compound	space group	system	functional	Bi solution energy E_sol [eV]	ΔH_sol(Bi) at saturation [eV]	Bi solute misfit volume ΔV [Å3]
yttrium germanide (YGe2)	Cmmm, #65	isolated Bi impurity	r2SCAN	0.03	0.23	11.8
orthorhombic palladium monosilicide	-	isolated Bi impurity	r2SCAN	1.84	1.84	14.3
yttrium zirconium nitride (YZr4N6)	Cmcm, #63	isolated Bi impurity	r2SCAN	3.04	3.04	4.3
manganese cobalt silicide (Mn3Co8Si5)	Pm-3m, #221	isolated Bi impurity	r2SCAN	2.53	2.53	13.5
C49 hafnium disilicide	Cmcm, #63	isolated Bi impurity	r2SCAN	2.33	2.33	14.3
molybdenum platinum silicide (MoPt3Si4)	Pnma, #62	isolated Bi impurity	r2SCAN	2.24	2.24	14.1
hafnium tantalum nitride (HfTa2N)	P4/nmm, #129	isolated Bi impurity	LDA	1.42	1.44	5.4
zirconium titanium nitride (ZrTiN2)	R-3m, #166	isolated Bi impurity	r2SCAN	5.18	5.18	8.1